Within DFT-r2SCAN, FeCuTlSe2 [I-4m2, no. 119] is found to have a spacing between the uppermost valence band and the next one of like spin of 1.08 eV.